| Formula | Space group | Functional | Remark | Bulk over shear modulus | Longitudinal sound speed [km/s] | Transverse sound speed [km/s] | Mean sound speed [km/s] | Debye temperature [K] | Minimum lattice thermal conductivity [W/(m K)] |
|---|---|---|---|---|---|---|---|---|---|
| Ti8C3N | P6_3mc | r2SCAN | metallic, and in good metals electrons carry most of the heat | 1.89 | 7.79 | 4.34 | 4.83 | 612 | 1.7 |